Formula; Space group; System; Method; Result
YScAuAg; F4̄3m, cubic; -; GGA-PBEsol; density of states within about 0.4 eV of the Fermi energy 0.893 states/eV per atom
NiCuSn2; Pmma; neutral Cu vacancy, 32-atom cell; HSE12; density of states within about 0.4 eV of the Fermi energy 0.340 states/eV per atom
NbV₂Ga₂; P4/mbm, tetragonal; -; vdW-DF-cx; density of states within about 0.4 eV of the Fermi energy 0.611 states/eV per atom
Ta3NbCo4P4; Pm; -; SOGGA11; "density of states within about 0.4 eV of the Fermi energy 0.719 states/eV per atom; mixing energy relative to TaCoP and NbCoP in the Pnma structure -2.121 meV/atom"